r²SCAN predicts that P12 Ru19 Sm5 (space group P-62m, #189) has a minimum ruthenium–phosphorus bond distance d_min of 2.26 Å, a minimum samarium–phosphorus bond distance d_min of 2.99 Å and a minimum samarium–ruthenium bond distance d_min of 3.04 Å.
r²SCAN gives Ni1 Sc3 Si2 (space group Pnma, #62) a Vzz(Ni) of 5.92 ×10²¹ V/m², a quadrupole asymmetry parameter for nickel of 0.44, an absolute value of the nuclear quadrupole coupling constant of nickel of 23.2 MHz and a position of the highest-frequency peak in the nickel NQR spectrum of 12.0 MHz.
r²SCAN gives NiSn4 (space group Ccce) a real part of the dielectric function at 633 nm of -20 and an imaginary part of the dielectric function at 633 nm of 38.
r²SCAN+rVV10 gives La5 P8 Y3 (space group R-3m, #166) a plasma energy ħω_p of 0.65 eV, a √⟨v_F²⟩ of 3.01 ×10⁵ m/s, a ρ0 × λ of 394 ×10⁻¹⁶ Ω m², a lowest plasma frequency ωp of 0.64 eV, a ħω_p (max) of 0.65 eV and a best-axis ρλ of 391 ×10⁻¹⁶ Ω m².
r²SCAN+rVV10 gives Rb2TeBr2Cl4 (space group I4/m) a volume of 30.9 Å3/atom.
r²SCAN predicts that ZrNb2AlB8 (space group P6/mmm) has an unscreened Drude ħω_p of 5.18 eV, a lowest principal unscreened plasma frequency of 4.41 eV, a ħω of the lowest plasmon of 22.60 eV, a −ε1/ε2 at 633 nm of 0.00, a total solar absorptance of an opaque surface of 41 % and a VLT (10 nm film) of 22 %.
r²SCAN gives Ra2CeIrO6 (space group Fm-3m) a reflectivity at 450 nm of 12 %, a reflectivity at 550 nm of 14 %, a reflectivity at 633 nm of 16 % and a reflectivity at 650 nm of 18 %.
r²SCAN gives the 119Sn Mössbauer spectrum of Mg1 Rh3 Sn2 (space group Cmmm, #65) an isomeric shift of Sn referred to CaSnO3 or SnO2 of 1.32 mm/s, an electric quadrupole splitting at the tin nucleus of 0.19 mm/s, a Vzz(Sn) of -2.33 ×10²¹ V/m² and a quadrupole asymmetry parameter for tin of 0.05.